DFT results

We ran HSE06+D3(BJ) on the Sb_Sn defect in Br6SnZr (space group C2/m) (1 in 4) and found that its theoretical widest DOS gap near the Fermi level EF is 1.601 eV, its theoretical E_gap (HOMO-LUMO) is 1.601 eV, its net μ_spin per cell is 1 μ_B and its maximum site-projected spin moment is 0.482 μ_B.
When ZrTiSe4 (space group P2/m) is calculated with PET-MAD-S 1.6 (machine-learned potential) (remark: doubtful: it includes the strain energy of another functional's geometry), the formation energy referenced to the P-3m1 phases of TiSe2 and ZrSe2 is 24.09 meV per atom.
We ran r2SCAN on AgIn4 (110) (space group I4/m) (4.9 Å film) and found that its vacuum work function is 4.35 eV.
When the Si_Ge defect (3-fold site) in Co2Ge4Hf3 (space group C2/m) (1 in 16) is calculated with HSE12 (remark: doubtful: the cells may be in different spin or electronic states, so their differences needn't come from the stated change), the mean density of states in a window of roughly ±0.4 eV centred on EF is 0.258 states/eV per atom and the net μ_spin per cell is 12.93 μ_B.
We ran PBEsol on a neutral Ga vacancy (site 2 of 6) in Ga8As3Sb5 (space group Amm2) (32-atom cell, from the pure elements) and found that its defect formation energy is 2.15 eV.
Experiment gives BaTiO3 (P4mm) a band gap of 3.3 eV (n-type). When the Ru_Ti defect (site 1 of 2) in barium metatitanate (BaTiO3) (space group C2221) (1 in 6) is calculated with HSE06 (remark: doubtful: the cell isn't fully relaxed), the theoretical widest DOS gap near the Fermi level EF is 1.098 eV, the theoretical E_gap (HOMO-LUMO) is 1.098 eV, the net μ_spin per cell is 2 μ_B and the maximum site-projected spin moment is 1.314 μ_B.
When Cd2HgS2Se (space group Cmc21) is calculated with MACE-MPA-0 (machine-learned potential), the modulus of rigidity (Hill average) is 14.14 GPa, the Young's modulus E in the Hill approximation is 38.46 GPa, the Poisson's ratio (Voigt–Reuss–Hill average) is 0.360, the polycrystalline longitudinal sound velocity is 3.381 km s⁻¹, the aggregate shear-wave velocity VS is 1.581 km s⁻¹ and the Debye temperature ΘD from the average sound velocity is 174.9 K.
When GeLaPt2 (space group Cmcm) is calculated with SCAN+rVV10 (remark: doubtful: it includes the strain energy of another functional's geometry), the formation energy per atom is -1.21 eV per atom.